First-principles data

Ba2CaAlGaP4 in Cm | PBEsol+D3 (remark: doubtful: it includes the strain energy of another functional's geometry) | formation energy referenced to the C2/m phases of Ba₂CaAl₂P₄ and Ba₂CaGa₂P₄ 0.749 meV atom⁻¹